AgCu<sub>3</sub>O<sub>4</sub> [Cmmm] / r2SCAN / computed band gap 0.00 eV
TaW<sub>3</sub>B<sub>4</sub> (210) surface [Pm] / RPBE / adsorption energy of whole NH3 in RPBE -1.07 eV
Li<sub>4</sub>GeSe<sub>4</sub> [Pnma] / the study of doping limits (r²SCAN+rVV10, against HSE06's band edges) / p-type doping limit above the valence-band top 0.82 eV / n-type doping limit below the conduction-band bottom 0.53 eV / lower doping limit 0.53 eV
V5O9 [C2/m] / r2SCAN / mean surface energy of the equilibrium shape 0.76 J/m² / share of the equilibrium shape on its main form of face 33 % / flatness of the equilibrium shape 1.24 / elongation of the equilibrium shape 1.05 / sphericity of the equilibrium shape 0.89 / formation energy of a 5 nm particle -2.512 eV per atom